The reaction Si-N + HF → Si-F + H-N of one molecule with one Si-N bond in Si₃₆N₂₂C₂₈H₅₄ model of a-SiCN:H at 39 at% H (at one 1.73 Å bond picked as typical, with the attacked Si bonded to 1 H and 3 N, and the leaving N to 3 Si at angles of 100° and 131° to the bond, with the molecule beside it, before it reacts) was studied in r²SCAN+rVV10 (remark: the glass is a bond-switching model), where its Si–N distance for the scissile bond (attacked to departing atom) equals 1.72 Å, its Si···F separation of the attacked centre and the guest molecule's F equals 3.38 Å, its F–H distance (F from the molecule, H the transferred atom) equals 0.99 Å and its distance between the leaving-group nitrogen and the transferring hydrogen equals 3.02 Å.
The reaction Si-N + H2O → Si-OH + H-N of one molecule with one Si-N bond in amorphous SiN:H containing 20 at.% hydrogen (modeled as Si₄₄N₆₂H₂₆) (post-reaction configuration for one typical 1.76 Å bond, original first shell of the attacked Si: 4 N, of the leaving N: 3 Si at 120° and 122° to the bond) was studied in r²SCAN+rVV10 (remark: the glass is a bond-switching model; other bonds change too; the attacked bond doesn't fully break), where its Si–N distance for the scissile bond (attacked to departing atom) equals 1.95 Å, its Si···O separation of the attacked centre and the guest molecule's O equals 1.85 Å, its O–H distance (O from the molecule, H the transferred atom) equals 2.00 Å and its distance between the leaving-group nitrogen and the transferring hydrogen equals 1.03 Å.
The reaction Si-N + H2O → Si-OH + H-N of one molecule with one Si-N bond in amorphous SiBCN with 8% H (modelled as Si28B24N54C8H10) (at one 1.71 Å bond picked as typical, with the attacked Si bonded to 3 N and 1 C, and the leaving N to 1 H and 2 Si at angles of 114° and 128° to the bond, in the product) was studied in r²SCAN+rVV10 (remark: the glass is a bond-switching model; the attacked bond doesn't fully break), where its Si–N distance for the scissile bond (attacked to departing atom) equals 1.87 Å, its Si···O separation of the attacked centre and the guest molecule's O equals 1.77 Å, its O–H distance (O from the molecule, H the transferred atom) equals 2.28 Å and its distance between the leaving-group nitrogen and the transferring hydrogen equals 1.03 Å.
The reaction Si-N + HF → Si-F + H-N of one molecule with one Si-N bond in Si-rich a-SiN:H with 13 at.% H (Si₅₂N₅₆H₁₆ model) (at one 1.78 Å bond picked for a low transition state, with the attacked Si bonded to 3 N and 1 Si, and the leaving N to 3 Si at angles of 103° and 113° to the bond, with the molecule beside it, before it reacts) was studied in r²SCAN+rVV10 (remark: the glass is a bond-switching model), where its Si–N distance for the scissile bond (attacked to departing atom) equals 1.79 Å, its Si···F separation of the attacked centre and the guest molecule's F equals 2.82 Å, its F–H distance (F from the molecule, H the transferred atom) equals 0.97 Å and its distance between the leaving-group nitrogen and the transferring hydrogen equals 2.62 Å.
The reaction Si-N + HF → Si-F + H-N of one molecule with one Si-N bond in amorphous phase of Si₄O₅N₂ (at one 1.84 Å bond picked for a low product, with the attacked Si bonded to 3 O and 1 N, and the leaving N to 3 Si at angles of 110° and 142° to the bond, with the molecule beside it, before it reacts) was studied in r²SCAN+rVV10 (remark: a learned potential made the glass), where its Si–N distance for the scissile bond (attacked to departing atom) equals 1.87 Å, its Si···F separation of the attacked centre and the guest molecule's F equals 2.30 Å, its F–H distance (F from the molecule, H the transferred atom) equals 0.99 Å and its distance between the leaving-group nitrogen and the transferring hydrogen equals 3.42 Å.
Within r²SCAN+rVV10, the reaction Si-N + HF → Si-F + H-N of one molecule with one Si-N bond in amorphous phase of Si₃N₄ (one site picked for a low TS (d(Si–N) = 1.66 Å, CN(attacked Si) = 4 N, CN(leaving N) = 3 Si, ∠Si–N–Si = 113° and 121° to the bond), product) (remark: a learned potential made the glass; the attacked bond doesn't fully break) is found to have a Si–N distance for the scissile bond (attacked to departing atom) of 1.77 Å, a Si···F separation of the attacked centre and the guest molecule's F of 1.62 Å, a F–H distance (F from the molecule, H the transferred atom) of 2.19 Å and a distance between the leaving-group nitrogen and the transferring hydrogen of 1.04 Å.
Within r²SCAN+rVV10, the reaction Si-N + H2 → Si-H + H-N of one molecule with one Si-N bond in amorphous phase of Si₂N₂O (at one 1.88 Å bond picked for a low transition state and for a low product, with the attacked Si bonded to 4 N, and the leaving N to 3 Si at angles of 89° and 156° to the bond, in the product) (remark: a learned potential made the glass) is found to have a Si–N distance for the scissile bond (attacked to departing atom) of 2.92 Å, an internuclear distance r between the target silicon and the molecule's hydrogen atom that attacks it of 1.47 Å, a d(H_attacking–H_transferred) of 1.43 Å and a distance between the leaving-group nitrogen and the transferring hydrogen of 1.03 Å.
Within r²SCAN+rVV10, the reaction Si-N + HCl → Si-Cl + H-N of one molecule with one Si-N bond in amorphous SiOCN containing 11 atomic percent hydrogen (modeled as Si₄₀O₄₀N₁₈C₁₀H₁₄) (at one 1.72 Å bond picked as typical, with the attacked Si bonded to 2 O and 2 N, and the leaving N to 3 Si at angles of 122° and 127° to the bond, with the molecule beside it, before it reacts) (remark: the glass is a bond-switching model) is found to have a Si–N distance for the scissile bond (attacked to departing atom) of 1.73 Å, a Si···Cl separation of the attacked centre and the guest molecule's Cl of 3.14 Å, a Cl–H distance (Cl from the molecule, H the transferred atom) of 1.30 Å and a distance between the leaving-group nitrogen and the transferring hydrogen of 3.71 Å.